Computed values

orthorhombic Au2MgLi in Cmmm | HSE03 | calculated bandgap energy 0.00 eV
SrAgSi3 in I4mm, on the lattice of SrAgGe3 | r2SCAN | avg. NN distance rNN 2.778 angstrom | first-shell ⟨d⟩ at the Si site 2.621 angstrom